When an O atom (bonded to 1 In and 2 Ga; 3.84 Å from the defect) at an O vacancy holding one H (charge +1; as H on metal; the missing O was bonded to 3 Ga; nearest metals Ga at 1.8 Å, Ga at 2.0 Å, Ga at 2.1 Å, Ga at 2.8 Å and Ga at 3.4 Å) in amorphous indium gallium zinc oxide with an atomic ratio of In:Ga:Zn = 1:4:1 is calculated with LAK on r2SCAN geometries (remark: such values missed their lab check; a learned potential made the glass), the ¹⁷O NMR quadrupolar coupling parameter C_Q is 3.77 MHz. When an O atom (bonded to 1 Ga and 2 Zn at 1.80 to 1.98 Å) in a-InGaZnO4 (cooling rate 3 K/ps) (quenched structure 7, no defects) is calculated with LAK on r2SCAN geometries (remark: such values missed their lab check; a learned potential made the glass), the ¹⁷O NMR quadrupolar coupling parameter C_Q is 5.07 MHz. We ran HSE06 on r2SCAN geometries on an O atom (bonded to 3 In and 1 Zn; 3.47 Å from the defect) at an O vacancy (charge +2; the missing O was bonded to 3 In and 1 Zn; nearest metals Zn at 2.1 Å, In at 2.2 Å, In at 2.5 Å, In at 2.7 Å and Zn at 3.4 Å) in amorphous In-Zn oxide (In:Zn = 1:1) (remark: such values missed their lab check; a learned potential made the glass) and found that its ¹⁷O NMR quadrupolar coupling parameter C_Q is 2.27 MHz. We ran r2SCAN meta-GGA on an O atom (neighbours Ga at 1.88 Å (which has 5 O), Ga at 2.06 Å (5 O), Zn at 2.16 Å (5 O), In at 2.16 Å (5 O); 3.84 Å from the defect) at interstitial H (charge -1; as H on metal; nearest metals In at 1.8 Å, In at 2.2 Å, Ga at 2.9 Å, In at 3.0 Å and Zn at 3.7 Å) in amorphous indium gallium zinc oxide with an atomic ratio of In:Ga:Zn = 3:1:1 (remark: such values missed their lab check; a learned potential made the glass; usually not the lowest form at this charge; includes a lasting rearrangement of the glass) and found that its ¹⁷O NMR quadrupolar coupling parameter C_Q is 2.62 MHz and its η_Q is 0.82. When an O atom (bonded to 1 Ga and 3 Zn at 1.90 to 2.21 Å) in amorphous indium gallium zinc oxide with an atomic ratio of In:Ga:Zn = 1:3:6 (quenched structure 3, no defects) is calculated with r2SCAN meta-GGA (remark: such values missed their lab check; a learned potential made the glass), the ¹⁷O NMR quadrupolar coupling parameter C_Q is 4.65 MHz and the η_Q is 0.80. When an O atom (bonded to 1 In and 2 Ga; to 1 In and 3 Ga without the defect; 3.11 Å from the defect) at interstitial H (charge +1; as a hydroxyl; nearest metals In at 2.4 Å, In at 2.6 Å, Ga at 2.7 Å, In at 3.1 Å and In at 3.3 Å) in amorphous indium gallium zinc oxide with an atomic ratio of In:Ga:Zn = 2:2:1 is calculated with r2SCAN meta-GGA (remark: such values missed their lab check; a learned potential made the glass; includes a lasting rearrangement of the glass), the ¹⁷O NMR quadrupolar coupling parameter C_Q is 4.43 MHz and the η_Q is 0.66. We ran r2SCAN meta-GGA on an O atom (bonded to 3 In; 3.67 Å from the defect) at interstitial H (charge +1; as a hydroxyl; nearest metals In at 2.7 Å, In at 2.7 Å, In at 2.8 Å, In at 3.1 Å and In at 3.3 Å) in amorphous-phase In2O3 (remark: such values missed their lab check; a learned potential made the glass; includes a lasting rearrangement of the glass) and found that its ¹⁷O NMR quadrupolar coupling parameter C_Q is 4.68 MHz and its η_Q is 0.40. When an O atom (bonded to 1 In, 1 Ga and 1 Zn; 3.94 Å from the defect) at an O vacancy holding one H (charge -1; as H on metal; the missing O was bonded to 3 In and 1 Ga; nearest metals In at 2.2 Å, In at 2.2 Å, Ga at 2.6 Å, In at 2.9 Å and In at 3.0 Å) in amorphous In-Ga-Zn oxide (In:Ga:Zn = 4:1:1) is calculated with r2SCAN meta-GGA (remark: such values missed their lab check; a learned potential made the glass; metals trap two of the electrons, and in HSE06 such forms are almost never as stable as charge +1; includes a lasting rearrangement of the glass), the ¹⁷O NMR quadrupolar coupling parameter C_Q is 4.84 MHz and the η_Q is 0.66. When an O atom (bonded to 1 In and 2 Zn at 1.90 to 2.09 Å) in amorphous indium gallium zinc oxide with an atomic ratio of In:Ga:Zn = 2:1:3 (quenched structure 2, no defects) is calculated with LAK on r2SCAN geometries (remark: such values missed their lab check; a learned potential made the glass), the ¹⁷O NMR quadrupolar coupling parameter C_Q is 2.89 MHz. When an O atom (bonded to 1 In, 1 Ga and 1 Zn at 1.91 to 2.07 Å) in amorphous indium gallium zinc oxide with an atomic ratio of In:Ga:Zn = 2:1:2 (quenched structure 1, no defects) is calculated with r2SCAN with semicore states (remark: such values missed their lab check; a learned potential made the glass), the ¹⁷O NMR quadrupolar coupling parameter C_Q is 5.49 MHz. We ran LAK on r2SCAN geometries on an O atom (bonded to 1 In, 1 Ga and 1 Zn; 2.97 Å from the defect) at an O vacancy holding one H (charge -1; as H on metal; the missing O was bonded to 2 In and 1 Ga; nearest metals In at 1.4 Å, In at 1.8 Å, Ga at 2.3 Å, Zn at 3.4 Å and Zn at 3.4 Å) in amorphous indium gallium zinc oxide with an atomic ratio of In:Ga:Zn = 1:3:2 (remark: such values missed their lab check; a learned potential made the glass; metals trap two of the electrons, and in HSE06 such forms are almost never as stable as charge +1) and found that its ¹⁷O NMR quadrupolar coupling parameter C_Q is 4.09 MHz. We ran r2SCAN meta-GGA on an O atom (bonded to 2 Ga and 1 Zn at 1.84 to 2.10 Å) in amorphous gallium-zinc oxide (5:1 Ga:Zn) (quenched structure 2, no defects) (remark: such values missed their lab check; a learned potential made the glass) and found that its ¹⁷O NMR quadrupolar coupling parameter C_Q is 5.14 MHz and its η_Q is 0.46. We ran LAK on r2SCAN geometries on an O atom (bonded to 2 Ga and 2 Zn at 1.87 to 2.25 Å) in amorphous indium gallium zinc oxide with an atomic ratio of In:Ga:Zn = 1:1:4 (quenched structure 2, no defects) (remark: such values missed their lab check; a learned potential made the glass) and found that its ¹⁷O NMR quadrupolar coupling parameter C_Q is 3.82 MHz. We ran LAK on r2SCAN geometries on an O atom (bonded to 4 Ga; 2.82 Å from the defect) at an O vacancy (charge +2; the missing O was bonded to 3 Ga; nearest metals Ga at 1.9 Å, Ga at 2.1 Å, Ga at 2.3 Å, Ga at 3.0 Å and Ga at 3.1 Å) in amorphous-phase Ga2O3 (remark: such values missed their lab check; a learned potential made the glass; includes a lasting rearrangement of the glass) and found that its ¹⁷O NMR quadrupolar coupling parameter C_Q is -3.38 MHz. We ran r2SCAN meta-GGA on an O atom (bonded to 1 In and 3 Zn; 3.54 Å from the defect) at interstitial H (charge +1; as a hydroxyl; nearest metals In at 2.6 Å, In at 2.6 Å, In at 2.7 Å, In at 2.8 Å and Zn at 3.5 Å) in amorphous In-Ga-Zn oxide (In:Ga:Zn = 5:1:6) (remark: such values missed their lab check; a learned potential made the glass; includes a lasting rearrangement of the glass) and found that its ¹⁷O NMR quadrupolar coupling parameter C_Q is -1.27 MHz and its η_Q is 0.66. When an O atom (bonded to 1 In and 2 Ga; 3.27 Å from the defect) at an O vacancy (charge 0; the missing O was bonded to 1 Ga and 2 Zn; nearest metals Ga at 1.6 Å, Zn at 1.6 Å, Zn at 2.8 Å, Zn at 3.0 Å and Zn at 3.3 Å) in amorphous indium gallium zinc oxide with an atomic ratio of In:Ga:Zn = 2:1:1 is calculated with HSE06 on r2SCAN geometries (remark: such values missed their lab check; a learned potential made the glass), the ¹⁷O NMR quadrupolar coupling parameter C_Q is 5.42 MHz. When an O atom (bonded to 3 In and 1 Zn; 3.76 Å from the defect) at an O vacancy (charge +2; the missing O was bonded to 3 In and 1 Zn; nearest metals In at 2.1 Å, In at 2.2 Å, Zn at 2.3 Å, In at 2.7 Å and Zn at 3.2 Å) in amorphous indium-zinc oxide (2:1 In:Zn) is calculated with LAK on r2SCAN geometries (remark: such values missed their lab check; a learned potential made the glass; includes a lasting rearrangement of the glass; the sign means little, as η is near 1), the ¹⁷O NMR quadrupolar coupling parameter C_Q is 2.02 MHz. We ran r2SCAN with semicore states on an O atom (bonded to 1 In and 3 Ga at 2.01 to 2.18 Å) in amorphous In-Ga-Zn oxide (In:Ga:Zn = 2:3:1) (defect-free, quenched sample 1) (remark: such values missed their lab check; a learned potential made the glass) and found that its ¹⁷O NMR quadrupolar coupling parameter C_Q is -2.58 MHz. When an O atom (bonded to 1 Ga and 2 Zn at 1.90 to 1.95 Å) in amorphous gallium-zinc oxide (2:1 Ga:Zn) (quenched structure 2, no defects) is calculated with LAK on r2SCAN geometries (remark: such values missed their lab check; a learned potential made the glass), the ¹⁷O NMR quadrupolar coupling parameter C_Q is 3.85 MHz. We ran LAK on r2SCAN geometries on an O atom (bonded to 3 Ga; 3.80 Å from the defect) at interstitial H (charge -1; as H on metal; nearest metals Ga at 1.7 Å, Ga at 1.8 Å, Ga at 2.3 Å, Ga at 2.8 Å and In at 3.3 Å) in amorphous In-Ga oxide (In:Ga = 1:5) (remark: such values missed their lab check; a learned potential made the glass; usually not the lowest form at this charge) and found that its ¹⁷O NMR quadrupolar coupling parameter C_Q is 5.16 MHz. We ran LAK on r2SCAN geometries on an O atom (bonded to 1 In and 3 Zn; 2.64 Å from the defect) at an O vacancy holding two H (charge +2; as one H on metal and a hydroxyl; the missing O was bonded to 2 In and 2 Zn; nearest metals In at 2.0 Å, Zn at 2.5 Å, In at 2.8 Å, Zn at 3.1 Å and Zn at 3.5 Å) in amorphous indium gallium zinc oxide with an atomic ratio of In:Ga:Zn = 1:1:2 (remark: such values missed their lab check; a learned potential made the glass) and found that its ¹⁷O NMR quadrupolar coupling parameter C_Q is 2.48 MHz. We ran LAK on r2SCAN geometries on an O atom (bonded to 3 In and 1 Ga at 1.85 to 2.62 Å) in amorphous In-Ga oxide (In:Ga = 3:1) (defect-free, quenched sample 3) (remark: such values missed their lab check; a learned potential made the glass) and found that its ¹⁷O NMR quadrupolar coupling parameter C_Q is 4.53 MHz. When an O atom (bonded to 3 In and 1 Ga; 2.60 Å from the defect) at an O vacancy holding two H (charge +2; as one H on metal and a hydroxyl; the missing O was bonded to 3 In and 1 Ga; nearest metals In at 2.1 Å, Ga at 2.1 Å, In at 2.4 Å, In at 2.6 Å and In at 3.3 Å) in amorphous indium-gallium oxide (2:1 In:Ga) is calculated with LAK on r2SCAN geometries (remark: such values missed their lab check; a learned potential made the glass), the ¹⁷O NMR quadrupolar coupling parameter C_Q is -3.00 MHz. When an O atom (bonded to 1 Ga and 2 Zn at 1.82 to 2.00 Å) in amorphous indium gallium zinc oxide with an atomic ratio of In:Ga:Zn = 5:1:3 (quenched structure 4, no defects) is calculated with LAK on r2SCAN geometries (remark: such values missed their lab check; a learned potential made the glass), the ¹⁷O NMR quadrupolar coupling parameter C_Q is 4.14 MHz.